* YMoSe3 (P3m1), +1.5% uniaxial strain along [11-20], other dimensions held: DFT (LDA) mean density of states in a window of roughly ±0.2 eV centred on E$_F$ 0.905 states/eV per atom, highest spin moment of any atom 0.000 μ_B
* CaF2-type cobalt disilicide, (001) biaxial strain, ε = -1.5%: DFT (PBEsol) mean density of states in a window of roughly ±0.2 eV centred on E$_F$ 0.336 states/eV per atom, average band velocity magnitude at E$_F$ 7.511 10⁵ m/s, strain energy E$_s$ 3.484 meV atom⁻¹
* ordered CoPdGe$_{0.5}$Si$_{1.5}$ (Pm, No. 6): revPBE mean density of states in a window of roughly ±0.2 eV centred on E$_F$ 0.314 states/eV per atom
* CuAl$_7$ (C2/m, No. 12): DFT (PBEsol) mean density of states in a window of roughly ±0.2 eV centred on E$_F$ 0.377 states/eV per atom